Computed values

Compound & System & Method & Remark & Result \\
\hline
oxygen vacancy near the a-SiO2/a-InGaZnO4 interface (model 2) & 5.4 Å into the amorphous SiO2 from interface 1, total charge 0, reaction: Si-Si + NH3 → Si-NH2 + H-Si & r2SCAN+rVV10 & one path at one site in one model; not checked against measurements & forward barrier 2.51 eV; reverse barrier 1.96 eV; reaction energy (final less initial state) 0.55 eV \\
a Si dangling bond (backed by two N and one O) near the interface of Si4O5N2 on Si(001) & 4.1 Å into the amorphous Si4O5N2 from interface 1, total charge 0, reaction: Si-H → bare Si + H on a nearby anion & r²SCAN & one path at one site in one model; an end point may not be fully relaxed; more than one step, with one saddle converged; the path dips below its start; not checked against measurements & forward barrier 1.70 eV \\